Calculated properties

Calculations on the Σ99 (557)[1-10] symmetric tilt grain boundary in fcc Rh with r2SCAN yield a smallest distance between two Rh atoms of 2.53 Å.